Simulation summary

Pd_Bi (site 2 of 2) in rhombohedral BaBiO3 in R-3, #148 (1 in 8) was studied in BEEF-vdW (remark: doubtful: it includes the strain energy of another functional's geometry), where its substitution energy equals 2.23 eV.
Within r²SCAN, the NbCrSi(10-10) surface in P-62m, #189 (5.7 Å film) (remark: doubtful) is found to have a work function of 4.19 eV.
Fe_Al in TaCo2Al in Fm-3m, #225 (1 in 8) was studied in r2SCAN+rVV10, where its substitution energy equals 1.31 eV.
Within GAM, the (11-20) surface of BeHfSi in P63/mmc (3.7 Å film) is found to have a calculated band gap of 0.00 eV.
Within HSE06, the HfN(10-10) surface in P63/mmc, #194 (5.4 Å film) is found to have a calculated band gap of 0.00 eV. Experimentally, bulk HfN (Fm-3m) has a band gap of 0 eV (a metal, no gap).
Vac_O^{0} (site 4 of 5) in Lu2AlNbO7 in Cm, #8 (33-atom cell) was studied in vdW-DF2, where its calculated gap between filled and empty levels equals 1.718 eV.
Within r²SCAN, Cu10Hg4AlGa in Cmmm, #65 is found to have a density of states within about 0.4 eV of the Fermi level of 0.234 states/eV per atom.
Within TM, Mo_Ru in RuCuAl in F-43m, #216 (6.25% Mo) (remark: doubtful) is found to have a net spin moment of the cell of 1.999 μB.